First-principles data

Task: estimate the r2SCAN (Freysoldt) result for fourfold-coordinated F next to Si in HfO2 at Δμ(O) = −1 eV (remark: Fermi level 2 eV below the conduction edge).
Answer: defect formation energy 3.06 eV

Task: estimate the r2SCAN (Freysoldt) result for fourfold-coordinated Cl next to Ti in Y2O3 at Δμ(O) = −4 eV (remark: Fermi level 2 eV below the conduction edge).
Answer: defect formation energy -0.0346 eV